InSnSb [#156], S at an interstitial site (S_{i}) | r²SCAN+rVV10 | relaxation volume of one S interstitial: 31.9 Å³ | net spin moment change of the simulation cell after inserting one sulfur atom: 0.00 μ_B
Nb10Ge7 [P-31m], interstitial S | r2SCAN | relaxation volume of one S interstitial: 10.0 Å³ | net spin moment change of the simulation cell after inserting one sulfur atom: 0.00 μ_B
Ni3Si2 [#63], S at an interstitial site (S_{i}) | r2SCAN | relaxation volume of one S interstitial: 16.6 Å³ | net spin moment change of the simulation cell after inserting one sulfur atom: 0.00 μ_B
Zr2Ti2GaC3 [#194], S at an interstitial site (S_{i}) | r2SCAN (remark: with one Ga atom pushed out of its site) | relaxation volume of one S interstitial: 3.8 Å³